Simulation summary

Calculations on ordered Mg<sub>0.5</sub>Zn<sub>0.5</sub>Se (P-4m2, #115) with DFT (PBE) yield a volume of 25.2 A^3/atom.